Calculated properties

[r2SCAN+rVV10] (22-1) monoclinic Be2MgTe3 surface (space group Cc): E_surf = 0.61 J m⁻²
[r2SCAN+rVV10] monoclinic GaInTe3 (space group Cc): volume = 33.5 Å³ per atom
[r²SCAN] Y3ZnSi2 (space group Pnma): enthalpy of formation = -0.73 eV atom⁻¹
[r²SCAN] BaAu2In2 (space group Pnma): lowest antisite pair formation energy = 0.54 eV
[r²SCAN] tetragonal Al4Co5Si (space group P4/mmm): modulus of rigidity = 119 GPa, Young's modulus = 298 GPa
[r2SCAN+rVV10] (001) tetragonal Ga2AgAsSe2 surface (space group I-4m2): E_surf = 0.46 J m⁻²
[PBEsol] orthorhombic ruthenium diboride (space group Pmmn): enthalpy of formation = -0.32 eV atom⁻¹
[r²SCAN] (111) triclinic Nb2Li8O9 surface (space group P-1): E_surf = 0.87 J m⁻²